Q: What does LAK on r²SCAN geometries give for an O atom (bonded to 1 In and 2 Ga at 1.85 to 2.12 Å) in amorphous In-Ga-O with In:Ga = 1:1 (defect-free quenched configuration #5) (remark: such values missed their lab check; a learned potential made the glass)?
A: The C_Q(¹⁷O) is 5.36 MHz.

Q: What does LAK on r²SCAN geometries give for an O atom (bonded to 1 Ga and 3 Zn; 3.60 Å from the defect) at interstitial H (charge -1; as a hydroxyl; nearest metals Zn at 2.4 Å, Zn at 2.4 Å, Zn at 2.5 Å, Ga at 2.6 Å and Zn at 2.8 Å) in amorphous Ga-Zn-O with Ga:Zn = 1:5 (remark: such values missed their lab check; a learned potential made the glass; metals trap two of the electrons, and in HSE06 such forms are almost never as stable as charge +1)?
A: The C_Q(¹⁷O) is 4.02 MHz.

Task: estimate the r2SCAN result for an O atom (bonded to 3 Ga; 2.56 Å from the defect) at interstitial H (charge -1; as H on metal; nearest metals Zn at 1.7 Å, Ga at 1.8 Å, Zn at 2.6 Å, Ga at 2.7 Å and Zn at 2.7 Å) in amorphous Ga-Zn-O with Ga:Zn = 1:1 (remark: such values missed their lab check; a learned potential made the glass; usually not the lowest form at this charge).
Answer: C_Q(¹⁷O) 5.23 MHz and η (EFG) 0.30

Q: What does HSE06 on r²SCAN geometries give for an O atom (bonded to 1 In, 1 Ga and 1 Zn; 3.92 Å from the defect) at an O vacancy holding one H (charge +1; as H on metal; the missing O was bonded to 1 In and 2 Zn; nearest metals Zn at 1.9 Å, Zn at 1.9 Å, In at 2.8 Å, Ga at 3.2 Å and Ga at 3.4 Å) in amorphous In-Ga-Zn oxide (In:Ga:Zn = 1:1:2) (remark: such values missed their lab check; a learned potential made the glass)?
A: The C_Q(¹⁷O) is 5.57 MHz.